MnCrO4 [#13] by r2SCAN+U → calculated density 5.10 g cm⁻³, energy relative to competing phases 46 meV atom⁻¹, Fermi-level density of states 0.10 per eV per atom
RbKO [#62] by r2SCAN → formation enthalpy -1.1 eV per atom